Relaxed structures from a DFT study of interstitial H near the interface of GeO2 on Ge(111)

They can include metastable forms and reference structures, such as a clean host or a free molecule. Learned potentials proposed many of the starting structures, and made any amorphous part.

A periodic cell (Ge238H9O128, charge -1), relaxed in HSE06:
375
Lattice="10.0349 10.4286 0 -14.0489 10.4286 0 0.332 0.7601 27.855" pbc="T T T"
Ge -9.847 10.637 0.79
Ge -7.865 14.112 0.807
Ge 4.174 14.104 0.814
Ge -7.938 7.207 0.876
Ge 4.094 7.215 0.88
Ge 2.173 10.656 0.89
Ge -0.13 0.291 0.994
Ge 2.102 3.605 0.963
Ge -0.023 7.138 1.002
Ge -2.128 10.719 1.007
Ge 0.089 14.048 0.974
Ge -2.015 17.569 0.979
Ge -1.961 3.74 1.144
Ge -3.943 14.175 1.132
Ge -3.875 7.264 1.211
Ge -5.91 10.656 1.167
Ge 6.118 10.653 1.196
Ge -5.873 17.693 1.214
Ge -12.012 9.549 1.468
Ge 0.021 9.544 1.517
Ge -5.942 6.018 1.63
Ge 2.089 6.008 1.61
Ge 0.09 16.445 1.62
Ge -7.949 16.457 1.618
Ge -9.88 12.946 1.652
Ge 2.152 12.969 1.693
Ge 0.067 2.57 1.834
Ge -7.951 9.463 1.79
Ge 4.083 9.459 1.827
Ge -5.947 13 1.846
Ge -1.932 12.998 1.849
Ge 6.081 12.993 1.876
Ge -1.944 6.022 2.001
Ge -3.934 16.456 1.99
Ge -3.958 9.523 2.056
Ge 8.086 9.522 2.061
Ge -11.968 9.517 4.038
Ge -5.941 6.006 4.13
Ge 2.074 6.012 4.106
Ge 0.068 9.521 4.077
Ge -9.92 12.957 4.136
Ge -7.948 16.441 4.118
Ge 0.077 16.443 4.112
Ge -7.945 9.495 4.235
Ge 2.12 12.972 4.17
Ge 0.087 2.552 4.268
Ge 4.095 9.493 4.264
Ge -5.953 13.006 4.284
Ge -1.917 12.981 4.281
Ge 6.083 13.002 4.31
Ge -1.933 6.011 4.405
Ge -3.936 9.507 4.443
Ge 8.112 9.507 4.447
Ge -3.927 16.444 4.397
Ge 4.089 4.863 4.942
Ge -9.983 8.336 4.965
Ge 2.055 8.331 4.979
Ge -11.936 11.798 4.976
Ge -7.947 11.816 5.047
Ge 0.107 11.81 5.012
Ge 2.084 15.297 4.973
Ge -3.984 4.885 5.12
Ge 0.116 4.863 5.078
Ge -5.967 8.294 5.07
Ge 6.082 8.297 5.075
Ge -1.885 8.362 5.107
Ge 4.089 11.815 5.074
Ge -3.939 11.86 5.104
Ge 8.106 11.858 5.113
Ge -5.986 15.318 5.097
Ge -1.879 15.296 5.076
Ge -3.879 18.794 5.102
Ge 4.077 4.86 7.407
Ge -11.949 11.79 7.447
Ge 2.076 15.282 7.439
Ge 0.1 4.846 7.521
Ge -9.97 8.327 7.454
Ge -5.967 8.305 7.519
Ge 2.064 8.327 7.463
Ge 6.081 8.312 7.519
Ge -7.945 11.825 7.491
Ge -3.94 11.849 7.532
Ge 0.096 11.807 7.489
Ge 4.094 11.819 7.519
Ge 8.098 11.846 7.543
Ge -5.984 15.314 7.544
Ge -1.888 15.282 7.516
Ge -3.982 4.88 7.567
Ge -1.915 8.347 7.559
Ge -3.912 18.779 7.562
Ge 0.076 0.257 8.328
Ge -1.946 3.739 8.331
Ge 2.118 3.673 8.281
Ge -7.977 7.146 8.309
Ge 0.085 7.158 8.327
Ge 4.07 7.154 8.294
Ge -5.94 10.643 8.284
Ge 2.099 10.649 8.302
Ge 6.103 10.643 8.313
Ge -9.939 10.652 8.273
Ge -1.933 10.682 8.322
Ge -8.004 14.145 8.312
Ge 0.114 14.124 8.342
Ge -3.939 14.179 8.295
Ge -1.909 17.588 8.331
Ge -3.953 7.197 8.384
Ge 4.042 14.136 8.351
Ge -5.954 17.627 8.374
Ge 2.128 3.675 10.735
Ge -5.929 10.644 10.727
Ge 2.115 10.638 10.749
Ge -9.914 10.653 10.721
Ge -3.949 14.187 10.729
Ge -1.972 3.742 10.776
Ge -7.963 7.126 10.775
Ge 0.085 7.146 10.761
Ge 4.074 7.149 10.752
Ge 6.099 10.632 10.764
Ge -1.932 10.682 10.767
Ge 10.099 10.698 10.783
Ge -8.028 14.144 10.767
Ge 0.12 14.131 10.819
Ge 4.013 14.124 10.812
Ge -1.914 17.572 10.774
Ge -3.972 7.188 10.862
Ge -5.981 17.618 10.851
Ge -11.941 9.5 11.415
Ge -5.979 12.998 11.415
Ge 0.075 2.628 11.538
Ge -7.92 9.452 11.512
Ge 0.09 9.49 11.462
Ge -1.942 13.032 11.527
Ge 6.039 12.966 11.518
Ge -1.937 6.048 11.637
Ge 2.092 5.975 11.574
Ge -3.933 9.532 11.643
Ge 4.108 9.457 11.576
Ge -3.946 16.481 11.626
Ge -5.988 5.991 11.713
Ge 8.109 9.521 11.662
Ge -9.968 12.919 11.691
Ge 2.069 12.903 11.734
Ge -8.005 16.433 11.685
Ge 0.08 16.448 11.697
Ge 0.214 9.361 13.848
Ge -11.948 9.476 13.804
Ge -5.981 13.033 13.813
Ge -7.873 9.426 13.947
Ge 6.025 12.963 13.946
Ge 0.093 2.724 13.979
Ge 2.09 6.114 14.008
Ge 4.013 9.337 14.016
Ge -1.919 13.045 13.959
Ge -1.975 6.042 14.097
Ge -3.918 9.552 14.126
Ge -3.979 16.455 14.087
Ge -6.01 5.917 14.223
Ge 8.109 9.531 14.152
Ge -9.974 12.85 14.216
Ge -8.035 16.367 14.189
Ge 0.041 16.487 14.197
Ge 2.048 12.813 14.262
Ge 8.108 11.963 14.636
Ge -1.834 8.407 14.731
Ge -0.09 11.62 14.718
Ge -12.129 11.722 14.702
Ge -7.818 11.719 14.712
Ge -3.986 11.969 14.651
Ge -3.935 4.795 14.844
Ge -9.946 8.481 14.782
Ge -5.969 15.249 14.798
Ge -3.85 18.812 14.76
Ge 0.099 5.05 14.916
Ge -5.882 8.288 14.882
Ge 6.088 8.301 14.876
Ge 4.163 11.616 14.857
Ge -1.991 15.324 14.927
Ge 3.919 4.744 14.955
Ge 1.948 15.138 15.033
Ge 2.059 8.305 15.107
O -2.067 2.146 16.309
O -7.203 11.247 16.323
O -4.179 12.608 16.313
H -5.841 15.08 16.308
H -3.794 4.688 16.357
O -0.732 11.433 16.387
O -12.757 11.475 16.362
O -1.467 8.569 16.49
O -9.975 9.028 16.501
O -3.363 18.995 16.487
O 4.402 11.074 16.59
O 3.679 4.449 16.708
O -5.634 8.316 16.661
O 6.296 8.291 16.666
O 1.745 14.806 16.775
H 2.954 10.107 17.215
O -8.06 7.206 17.347
Ge -1.382 10.096 17.315
Ge -3.269 20.531 17.299
Ge 0.279 5.633 17.369
Ge -1.79 15.711 17.361
O 3.836 7.3 17.505
O -0.718 17.07 17.538
O 2.197 9.752 17.713
O -7.886 16.089 17.737
O -5.74 5.677 17.763
Ge -6.404 7.29 17.839
Ge -9.608 7.889 17.779
O -3.041 10.446 17.76
O 9.138 10.413 17.814
Ge 5.539 7.287 17.868
Ge -3.93 11.934 17.886
Ge 8.214 11.889 17.869
O 4.476 13.396 17.949
O -1.346 5.775 18.014
O 1.028 7.101 18.007
Ge -7.097 11.749 17.968
O -7.792 13.346 18.023
O 1.184 4.318 18.125
Ge 4.965 11.736 18.114
O -0.836 14.426 18.104
Ge 2.882 3.983 18.17
Ge 2.433 8.076 18.217
Ge 0.893 14.277 18.183
O -3.211 16.223 18.241
O 1.197 12.578 18.425
O 6.642 11.553 18.51
O -10.962 12.704 18.453
O -12.171 10.042 18.622
O -5.489 11.685 18.617
O -0.376 10.012 18.728
O -0.931 2.651 18.769
O -7.995 10.573 18.849
O -3.029 13.119 18.78
Ge -7.296 14.824 18.78
Ge 4.846 14.842 18.826
O -5.566 14.882 18.865
O -3.484 4.491 19.105
O -3.495 7.319 19.216
O -5.47 17.694 19.221
Ge -2.471 5.9 19.316
Ge -4.538 16.214 19.337
O -9.607 8.439 19.426
O 4.269 10.88 19.434
O 3.559 4.897 19.511
O -6.23 7.88 19.464
O 5.836 7.864 19.48
Ge 0.413 11.394 19.456
Ge -11.612 11.458 19.491
O 1.471 15.233 19.539
O 2.79 8.36 19.918
Ge -8.97 9.916 20.105
Ge -4.686 8.009 20.288
Ge 7.389 7.98 20.277
Ge -0.282 2.549 20.378
O -4.367 9.705 20.399
O 7.713 9.675 20.396
Ge 3.108 10.017 20.384
O -0.834 12.094 20.445
Ge -2.28 13.022 20.353
O 4.122 14.749 20.407
O -7.893 14.804 20.42
O 1.12 1.536 20.493
O -10.293 10.967 20.511
O 1.63 10.898 20.57
O -1.868 5.956 20.931
Ge 2.479 14.996 20.928
Ge -9.542 15.061 20.937
O 0.246 4.08 20.974
O -1.789 14.569 20.954
O -4.126 16.09 21.012
O -3.561 12.367 21.344
O 8.433 12.355 21.328
O -8.04 9.674 21.544
Ge -4.113 10.773 21.74
Ge 7.907 10.753 21.738
O -1.595 17.228 21.678
O 0.707 6.669 21.788
O -4.814 7.121 21.799
O -6.77 17.542 21.799
Ge -0.506 5.389 21.853
O 4.573 6.041 21.95
O 1.956 13.649 21.893
O -10.135 13.72 21.88
Ge -2.629 15.802 21.859
O 2.532 16.432 21.907
O 3.805 9.997 21.973
O -2.784 10.016 22.59
O 9.239 10.034 22.613
O -5.592 10.886 22.64
O 6.439 10.87 22.648
O -1.761 19.995 22.599
O 0.393 9.461 22.663
Ge -6.158 6.647 22.814
Ge 5.945 6.662 22.831
Ge -1.193 18.371 22.91
Ge 0.983 7.853 23.014
H -0.939 4.998 23.244
Ge -8.149 9.054 23.166
O -9.532 7.994 23.252
H -2.912 15.429 23.292
Ge 3.959 9.059 23.41
O 0.113 12.195 23.449
O -11.99 12.284 23.423
O 2.643 7.911 23.503
Ge 1.425 13.337 23.507
Ge -10.681 13.43 23.498
O -6.78 8.07 23.599
O 5.397 8.105 23.626
H -5.417 11.122 23.56
H 6.631 11.1 23.567
O -5.677 5.445 24.027
Ge 0.12 10.548 24.002
Ge -12.004 10.633 23.967
O -7.625 15.874 24.029
O 2.754 4.468 24.221
O 0.809 14.807 24.225
Ge -2.833 9.788 24.293
O -2.093 17.908 24.337
Ge -4.876 20.233 24.316
O -0.041 7.399 24.365
O -8.076 10.322 24.371
O -3.288 8.14 24.539
O 2.724 12.73 24.515
O -9.409 12.828 24.547
O -5.264 18.567 24.552
O 4.076 10.18 24.753
O -1.291 10.201 24.936
O -3.348 20.72 24.948
O -4.011 10.887 24.962
O 7.965 10.865 24.99
O -10.749 10.355 25.145
O 1.343 10.317 25.225
Ge -9.254 11.232 25.273
Ge 2.829 11.209 25.39
O -2.119 3.096 25.767
Ge 2.939 5.064 25.843
Ge -5.869 5.484 25.776
O -4.074 13.528 25.767
Ge 0.928 15.467 25.824
Ge -7.857 15.921 25.77
Ge -1.569 17.188 25.814
O -2.823 5.783 25.878
Ge 0.41 6.73 25.885
O -2.149 15.546 25.881
O -4.827 16.198 25.895
O 0.156 17.026 25.901
O -0.158 5.083 25.958
Ge -3.558 7.343 26.044
O 2.129 6.586 26.069
Ge -5.541 17.767 26.054
O 4.536 5.57 26.241
O -5.257 7.036 26.295
O 2.522 15.93 26.296
O -7.238 17.462 26.313
Ge -3.905 11.902 26.372
Ge 8.084 11.903 26.384
Ge -1.733 4.599 26.583
Ge -3.691 15.038 26.567
O -7.231 14.704 26.876
O 4.836 14.718 26.885
O -8.887 11.386 26.955
O 2.423 3.938 27.065
O -0.18 7.758 27.139
O 3.086 11.555 27.057
O 0.346 14.407 27.073
O -2.129 18.184 27.107
O -0.409 1.33 27.187
H -7.629 8.108 27.213
H 4.407 8.143 27.219
O -2.369 11.744 27.184
O -5.32 11.417 27.259
O 6.677 11.426 27.285
O -3.117 8.379 27.353
O -5.092 18.807 27.359
